Calculations on SrNi2P2 (Immm) with r2SCAN, with independent particles yield a k (film, λ = 193 nm) of 1.44 and a n (film, λ = 193 nm) of 1.67.

With r2SCAN+rVV10, with independent particles, we obtain for SbSe4Te (P2/m, no. 10) a k (film, λ = 193 nm) of 2.03 and a n (film, λ = 193 nm) of 0.70.

With r2SCAN+rVV10, with independent particles, we obtain for nevskite (BiSe) a k (film, λ = 193 nm) of 1.35 and a n (film, λ = 193 nm) of 0.85.

With r2SCAN+U with the gap of HSE06, with independent particles, we obtain for trirutile Cr2O6Te a k (film, λ = 193 nm) of 0.71 and a n (film, λ = 193 nm) of 2.58.

Calculations on AgMgZr2 (P4mm, no. 99) with r2SCAN, with independent particles yield a k (film, λ = 193 nm) of 1.83, a n (film, λ = 193 nm) of 1.22 and a thickness giving an optical density (OD) of 3 at a wavelength of 193 nm of 61 nm.

Calculations on Kurrol's salt (NaO3P) (P21/c, no. 14) with r2SCAN with the gap of HSE06, with independent particles yield a k (film, λ = 193 nm) of 0.00 and a n (film, λ = 193 nm) of 1.64.

With r2SCAN with the gap of HSE06, with independent particles, we obtain for 2H-CuAlO2 (P63/mmc) a k (film, λ = 193 nm) of 0.88 and a n (film, λ = 193 nm) of 1.21.

Calculations on As4Te3 (R-3m, no. 166) with r2SCAN+rVV10, with independent particles yield a k (film, λ = 193 nm) of 1.57 and a n (film, λ = 193 nm) of 1.03.

Calculations on Co7Nb6 mu phase with r2SCAN, with independent particles yield a k (film, λ = 193 nm) of 2.55 and a n (film, λ = 193 nm) of 1.16.

Calculations on CoTiO3 (R-3) with r2SCAN with the gap of HSE06, with independent particles yield a k (film, λ = 193 nm) of 0.67, a n (film, λ = 193 nm) of 2.28 and a thickness giving an optical density (OD) of 3 at a wavelength of 193 nm of 155 nm.

Calculations on NaO4V2 (Pmmn, no. 59) with r2SCAN+U with the gap of HSE06, with independent particles yield a k (film, λ = 193 nm) of 0.60 and a n (film, λ = 193 nm) of 2.21.

With r2SCAN, with independent particles, we obtain for Gd3Tl7 (Cmmm, no. 65) a k (film, λ = 193 nm) of 1.91, a n (film, λ = 193 nm) of 0.81 and a thickness giving an optical density (OD) of 3 at a wavelength of 193 nm of 60 nm.

Calculations on MnAl12 (Im-3) with r2SCAN, with independent particles yield a k (film, λ = 193 nm) of 2.42, a n (film, λ = 193 nm) of 0.39 and a thickness giving an optical density (OD) of 3 at a wavelength of 193 nm of 49 nm.

Calculations on As2AuSm (Pnma, no. 62) with r2SCAN, with independent particles yield a k (film, λ = 193 nm) of 2.00, a n (film, λ = 193 nm) of 1.61 and a thickness giving an optical density (OD) of 3 at a wavelength of 193 nm of 54 nm.

Calculations on CrTe4V2 (Cm, no. 8) with r2SCAN, with independent particles yield a k (film, λ = 193 nm) of 1.53 and a n (film, λ = 193 nm) of 1.73.

Calculations on Al4Tb (Imma, no. 74) with r2SCAN, with independent particles yield a k (film, λ = 193 nm) of 2.42 and a n (film, λ = 193 nm) of 0.63.

With r2SCAN, with independent particles, we obtain for HfNTi2 (Cmmm, no. 65) a k (film, λ = 193 nm) of 2.11, a n (film, λ = 193 nm) of 1.72 and a thickness giving an optical density (OD) of 3 at a wavelength of 193 nm of 51 nm.

Calculations on Al2C3Nb5 (R-3m, no. 166) with r2SCAN+rVV10, with independent particles yield a k (film, λ = 193 nm) of 2.44 and a n (film, λ = 193 nm) of 2.06.

With r2SCAN, with independent particles, we obtain for Fe3Ni12Rh (P4/mmm, no. 123) a k (film, λ = 193 nm) of 1.72, a n (film, λ = 193 nm) of 1.33 and a thickness giving an optical density (OD) of 3 at a wavelength of 193 nm of 64 nm.

With r2SCAN, with independent particles, we obtain for OScZr3 (Pm-3m, no. 221) a k (film, λ = 193 nm) of 1.68, a n (film, λ = 193 nm) of 0.97 and a thickness giving an optical density (OD) of 3 at a wavelength of 193 nm of 67 nm.

With r2SCAN, with independent particles, we obtain for InLaNi5 (P63/mmc, no. 194) a k (film, λ = 193 nm) of 1.90, a n (film, λ = 193 nm) of 1.10 and a thickness giving an optical density (OD) of 3 at a wavelength of 193 nm of 59 nm.

Calculations on orthorhombic GeMnNi with r2SCAN, with independent particles yield a k (film, λ = 193 nm) of 1.92, a n (film, λ = 193 nm) of 1.75 and a thickness giving an optical density (OD) of 3 at a wavelength of 193 nm of 56 nm.

With r2SCAN with the gap of HSE06, with independent particles, we obtain for CoO6Y3 (R-3, no. 148) a k (film, λ = 193 nm) of 0.86 and a n (film, λ = 193 nm) of 2.33.

With r2SCAN, with independent particles, we obtain for Y5In3 (P63/mcm) a k (film, λ = 193 nm) of 2.23, a n (film, λ = 193 nm) of 1.20 and a thickness giving an optical density (OD) of 3 at a wavelength of 193 nm of 50 nm.